Calculated properties

r2SCAN+rVV10//rev-vdW-DF2 gives H₂O(ads) → OH(ads) + H(ads) on Mo(110) at a CH₂CHCH₂ precoverage of 2.7 nm⁻² (in-plane cell area 1.12 nm²) (remark: the same calculation in rev-vdW-DF2 missed its lab check on clean surfaces' barriers) an activation energy (E_a) relative to the adsorbed reactant state of 0.36 eV, a transition-state energy relative to the separately adsorbed products of 1.91 eV and a transition-state destabilization relative to the clean surface, both energies referenced to the gas (positive = less stable) of 0.15 eV. RPBE//rev-vdW-DF2 predicts that SiCl₂I₂* dissociation to SiCl₂I* + I* over the Ru/Si-terminated CsCl-type RuSi(110) slab (remark: it probably has a faster way to split; the reactant is unbound in this method, so this means little) has an activation energy (E_a) relative to the adsorbed reactant state of 0.18 eV. r2SCAN+rVV10//rev-vdW-DF2 gives the reaction Rh(cyclo[CCH2CH2CHCHCH2CH2CH])(EtCp)* → Rh(EtCp)* + cyclo[CCH2CH2CHCHCH2CH2CH]* on Rh(211) (remark: the same calculation in rev-vdW-DF2 missed its lab check; the saddle is mainly another motion than the bond's breaking; the slab's lower magnetic state isn't used) an activation energy (E_a) relative to the adsorbed reactant state of 0.33 eV. optB88-vdW//rev-vdW-DF2 predicts that H scission step BH₂OC(CF₃)(CHC(CF₃)(O))* → BHOC(CF₃)(CHC(CF₃)(O))* + H* on the (0001) facet of Ru (remark: the same calculation in rev-vdW-DF2 missed its lab check; DFT didn't follow the whole path) has an activation energy (E_a) relative to the adsorbed reactant state of 0.09 eV and an apparent activation barrier, referenced to the gas-phase reactant of -2.96 eV. r2SCAN+rVV10//rev-vdW-DF2 predicts that the reaction Ti(N(CH3)2)(NH)* → Ti(N(CH3)2)N* + H* on N/Ti-terminated TiN(100) (remark: the same calculation in rev-vdW-DF2 missed its lab check; the barrier may be too low, as DFT didn't follow the whole path) has an activation energy (E_a) relative to the adsorbed reactant state of 1.01 eV. r2SCAN+rVV10//rev-vdW-DF2 gives the reaction AlH2(Cp)* → AlH2* + (Cp)* on Al-terminated RuAl(100) (remark: the same calculation in rev-vdW-DF2 missed its lab check) an activation energy (E_a) relative to the adsorbed reactant state of 0.88 eV and an apparent activation barrier, referenced to the gas-phase reactant of -1.81 eV. rev-vdW-DF2 predicts that the reaction Sc(Me-amd)Cp2* → Sc(CH3NC(CH3)NCH2)Cp2* + H* on Al/Sc-terminated Al3Sc(111) (Me-amd: N,N'-dimethylacetamidinate) (remark: this method missed its lab check) has an activation energy (E_a) relative to the adsorbed reactant state of 1.26 eV and an apparent activation barrier, referenced to the gas-phase reactant of 0.01 eV. optB88-vdW//rev-vdW-DF2 gives the reaction Ti(C2H5)(CH3)Cl2* → Ti(C2H4)(CH3)Cl2* + H* on Al-terminated Al3Ti(110) (remark: the same calculation in rev-vdW-DF2 missed its lab check; further bonds break past the saddle) an activation energy (E_a) relative to the adsorbed reactant state of 1.07 eV. optB88-vdW//rev-vdW-DF2 predicts that the surface reaction Al(CH₃)Cl_ads → AlCl_ads + CH₃_ads over Cu(111) (remark: the same calculation in rev-vdW-DF2 missed its lab check) has an activation energy (E_a) relative to the adsorbed reactant state of 0.84 eV. r2SCAN+rVV10//rev-vdW-DF2 predicts that SiH₃CH₃(a) → SiH₂CH₃(a) + H(a) on the Si-terminated (10-12) face of NbSi₂ (remark: the same calculation in rev-vdW-DF2 missed its lab check) has an activation energy (E_a) relative to the adsorbed reactant state of 0.03 eV and an apparent activation barrier, referenced to the gas-phase reactant of -0.88 eV. r2SCAN+rVV10//rev-vdW-DF2 gives the reaction SiH2OH* → SiH2* + OH* on W(110) (remark: the same calculation in rev-vdW-DF2 missed its lab check) an activation energy (E_a) relative to the adsorbed reactant state of 0.68 eV. r2SCAN+rVV10//rev-vdW-DF2 gives the dissociation of adsorbed SiCl₃CH₃ to adsorbed CH₃ and SiCl₃ on Si-terminated TiSi(210) (lattice constants b < c < a) (remark: the same calculation in rev-vdW-DF2 missed its lab check; a lower path, on which other bonds change too, may exist) an activation energy (E_a) relative to the adsorbed reactant state of 2.21 eV and an apparent activation barrier, referenced to the gas-phase reactant of 1.57 eV. optB88-vdW//rev-vdW-DF2 gives the reaction AlH2(N(CH3)3)* → AlH(N(CH3)3)* + H* on Ir(111) (remark: the same calculation in rev-vdW-DF2 missed its lab check) an activation energy (E_a) relative to the adsorbed reactant state of 0.15 eV. r2SCAN+rVV10//rev-vdW-DF2 predicts that the elementary step MoO₂(NH₃)Cl* → MoO₂Cl* + NH₃* on the Mo/N termination of β-Mo₂N(001) (remark: the same calculation in rev-vdW-DF2 missed its lab check; DFT didn't follow the whole path) has an activation energy (E_a) relative to the adsorbed reactant state of 0.12 eV. RPBE//rev-vdW-DF2 predicts that bond scission in adsorbed CH₃NH₂ yielding CH₃NH* + H* on the Ni/Si termination of NiSi(010) (Miller indices for b < a < c) has an activation energy (E_a) relative to the adsorbed reactant state of 0.77 eV and an apparent activation barrier, referenced to the gas-phase reactant of 0.03 eV. optB88-vdW//rev-vdW-DF2 predicts that the bond scission of adsorbed SiCH3 that gives CH3* and Si* on nickel (111) (remark: the same calculation in rev-vdW-DF2 missed its lab check) has an activation energy (E_a) relative to the adsorbed reactant state of 1.39 eV. optB88-vdW//rev-vdW-DF2 predicts that the reaction CH3NH2* → CH3* + NH2* on Si/Ti-terminated C54-TiSi2(131) (axes a < b < c) (remark: the same calculation in rev-vdW-DF2 missed its lab check) has an activation energy (E_a) relative to the adsorbed reactant state of 1.85 eV and an apparent activation barrier, referenced to the gas-phase reactant of 0.19 eV. RPBE//rev-vdW-DF2 predicts that the reaction AlH2(Me-amd)* → AlH(Me-amd)* + H* on Al/Co-terminated CoAl(110) (Me-amd: N,N'-dimethylacetamidinate) has an activation energy (E_a) relative to the adsorbed reactant state of 0.04 eV and an apparent activation barrier, referenced to the gas-phase reactant of -2.78 eV. r2SCAN+rVV10//rev-vdW-DF2 gives the elementary step CH₂NCH* → CH₂NC* + H* on the Ni-terminated (100) surface of δ-Ni₂Si (axes b < a < c) (remark: the same calculation in rev-vdW-DF2 missed its lab check) an activation energy (E_a) relative to the adsorbed reactant state of 0.87 eV. RPBE//rev-vdW-DF2 gives SiCl₃N(C(CH₃)(NCH₃))(CH₃)* → Me-amd* + SiCl₃* on the Si-terminated CoSi₂(111) surface (Me-amd: N,N'-dimethylacetamidinate) (remark: a lower, chelated state may have been missed; only an estimate, as no saddle converged; the reactant is unbound in this method, so this means little) an activation energy (E_a) relative to the adsorbed reactant state of 0.56 eV. rev-vdW-DF2 gives CH₃C(a) → CH₂C(a) + H(a) on the Si-terminated (110) face of Mo₃Si (remark: this method missed its lab check) an activation energy (E_a) relative to the adsorbed reactant state of 0.55 eV. rev-vdW-DF2 predicts that the decomposition AlF₂I* → AlF₂* + I* over Al-terminated γ-TiAl(110) (remark: this method missed its lab check; the top lies below the separated reactants or products) has an activation energy (E_a) relative to the adsorbed reactant state of 0.24 eV and an apparent activation barrier, referenced to the gas-phase reactant of -2.04 eV. RPBE//rev-vdW-DF2 predicts that the reaction CCC* → C2* + C* on Si-terminated tetragonal MoSi2(112) (remark: the surface itself rearranges) has an activation energy (E_a) relative to the adsorbed reactant state of 1.86 eV. RPBE//rev-vdW-DF2 predicts that the surface reaction SiHCH₂CHCH₂* → SiCH₂CHCH₂* + H* on the Si-terminated MnP-type RhSi(011) surface (axes b < a < c) (remark: the saddle has no imaginary mode on a rigid slab) has an activation energy (E_a) relative to the adsorbed reactant state of 0.25 eV.